Task: estimate the HSE06 (with PBE's spin-orbit coupling added) result for rhombohedral Mg2OsH6 in R-3 (gap: HSE06, wavelength: 532, thickness: 500).
Answer: calculated excess of the least direct gap over the band gap with spin-orbit coupling 0.01 eV

Task: estimate the HSE06 (with PBE's spin-orbit coupling added) result for tetragonal Cu3In3Te4I4 in P-4 (gap: HSE06, wavelength: 589, thickness: 500).
Answer: calculated excess of the least direct gap over the band gap with spin-orbit coupling 0.00 eV

Q: What does HSE06 (with PBE's spin-orbit coupling added) give for rhombohedral Cs2BiReO6 in R3m (gap: HSE06, wavelength: 589, thickness: 500)?
A: The calculated excess of the least direct gap over the band gap with spin-orbit coupling is 0.11 eV.

Q: What does HSE06 (with PBE's spin-orbit coupling added) give for triclinic Pb(SCN)Cl in P-1 (gap: HSE06, wavelength: 589, thickness: 500)?
A: The calculated excess of the least direct gap over the band gap with spin-orbit coupling is 0.07 eV.

Q: What does HSE06 (with PBE's spin-orbit coupling added) give for cubic ThIrSb in F-43m (gap: HSE06, wavelength: 589, thickness: 500)?
A: The calculated excess of the least direct gap over the band gap with spin-orbit coupling is 0.00 eV.